4H-silicon carbide, Bi$_\text{C}$ center, 4H, C(h) site, q = +1
functional: r2SCAN meta-GGA
distance from Bi to Si (the 3 nearest Si): 2.34 Å
stretching force constant between Bi and Si (the 3 nearest Si): 18.0 eV/Å²
distance from Bi to Si (the 4th nearest Si): 2.36 Å
stretching force constant between Bi and Si (the 4th nearest Si): 16.8 eV/Å²

Si (silicon), Bi$_\text{Si}$ center, q = +1
functional: HSE06 hybrid DFT
remark: from a small supercell, whose images affect the defect strongly
distance from Bi to Si (the 4 nearest Si): 2.61 Å
stretching force constant between Bi and Si (the 4 nearest Si): 7.7 eV/Å²